Calculated properties

crystal, space group, case, method, remark, result
orthorhombic CaPbTi2O6, "Amm2, no. 38", -, PBEsol, -, lattice constant a 3.757 Å; lattice constant b 7.547 Å; lattice constant c 8.773 Å
monoclinic Mo3S2SeTe3, "Cm, no. 8", -, r2SCAN+rVV10, -, lattice constant a 13.64 Å; lattice constant b 3.381 Å; lattice constant c 10.88 Å; density 6.744 g/cm³; mean distance to the nearest neighbour 2.520 Å; β of the conventional cell 127.0 °
trigonal Ta8CrMo11C8N12, "P3m1, no. 156", -, r²SCAN, -, lattice constant a 5.827 Å; lattice constant c 14.17 Å
monoclinic SiP2O7 (silicon pyrophosphate), "P21/c, no. 14", -, HSE06, -, lattice constant a 4.305 Å; lattice constant b 7.160 Å; lattice constant c 6.299 Å
Zr4NiZn3, P4/mmm, -, r²SCAN, -, lattice constant a 3.286 Å; lattice constant c 13.21 Å
tetragonal La2MnPt4Si3, "P-4m2, no. 115", -, r²SCAN, not the ground state, lattice constant a 4.301 Å; lattice constant c 10.08 Å
orthorhombic indium monosulfide, -, "Ag atom occupying a S lattice site (Ag_S), substituted fraction x = 1/16", PBEsol, -, lattice constant a 3.982 Å; lattice constant b 11.14 Å; lattice constant c 3.951 Å; mean distance from the doped site to its 3 nearest neighbours 2.812 Å; change in volume per atom -5.015 %
Sc4S5Se, C2/m, "Ca substituting for Sc (next to 5 S and 1 Se), 4.17% Ca", PBEsol, -, lattice constant a 16.07 Å; lattice constant b 3.701 Å; lattice constant c 7.522 Å; mean distance from the doped site to its 6 nearest neighbours 2.786 Å; change in volume per atom -0.052 %
monoclinic Co4Si5, "P21/m, no. 11", "Ru atom occupying a Co lattice site (Ru_Co) (site 1 of 4), substituted fraction x = 1/16", r²SCAN, -, lattice constant a 5.571 Å; lattice constant b 3.379 Å; lattice constant c 11.69 Å; mean distance from the doped site to its 6 nearest neighbours 2.369 Å; change in volume per atom 1.448 %
UB2O6 (uranyl metaborate), -, "Be atom occupying a B lattice site (Be_B) in a sheet, substituted fraction x = 1/6", PBEsol, -, lattice constant a 4.202 Å; lattice constant b 12.60 Å; height between the outermost atoms 3.547 Å; mean distance from the doped site to its 3 nearest neighbours 1.511 Å; change in area per atom 0.003 %
KNa4I5, Immm, -, HSE06, -, lattice constant a 4.653 Å; lattice constant b 6.692 Å; lattice constant c 23.44 Å; density 3.483 g/cm³; mean distance to the nearest neighbour 3.248 Å; shortest distance between two atoms 3.206 Å
monoclinic MgCrP2O7, "C2, no. 5", "As atom occupying a P lattice site (As_P), 12.5% As-doped", HSE06, -, lattice constant a 6.680 Å; lattice constant b 8.369 Å; lattice constant c 4.585 Å; mean distance from the doped site to its 4 nearest neighbours 1.680 Å; change in volume per atom 1.377 %
tetragonal Hg2SiTe4, "I-4, no. 82", "B atom occupying a Si lattice site (B_Si), substituted fraction x = 1/5", r²SCAN, -, lattice constant a 6.098 Å; lattice constant c 12.15 Å; mean distance from the doped site to its 4 nearest neighbours 2.294 Å; change in volume per atom -2.325 %
tetragonal CaFeCoC2, "I-4m2, no. 119", "B atom occupying a C lattice site (B_C), 10% B-doped", r²SCAN, -, lattice constant a 3.423 Å; lattice constant c 9.899 Å; mean distance from the doped site to its 4 nearest neighbours 1.957 Å; change in volume per atom 0.892 %
orthorhombic Ta3B4, "Immm, no. 71", "P atom occupying a B lattice site (P_B) (9-fold site), substituted fraction x = 1/20", r²SCAN, -, lattice constant a 3.162 Å; lattice constant b 3.302 Å; lattice constant c 14.05 Å; mean distance from the doped site to its 2 nearest neighbours 2.013 Å; change in volume per atom 1.726 %
hexagonal MgRh6Si4, "P-6m2, no. 187", -, r²SCAN, -, lattice constant a 6.987 Å; lattice constant c 3.649 Å